Formula  Case  Functional  Remark  Initial-state part of the C 1s shift (relative to C bonded to O and Mo in gaseous hexacarbonylmolybdenum) [eV]
bare β-Si$_3$N$_4$ (0001) surface  C atom (bonded to O and Mo, and to N of the surface; one of 2 alike) of intact adsorbed Mo(CO)6, adsorbed at a surface density of 0.67 × 10¹⁴ per cm²  r2SCAN ΔSCF on r2SCAN+rVV10 geometries  not checked against measurements; the surface is metastable, as it has a lower form; at best metastable, as a reacted form is lower  0.77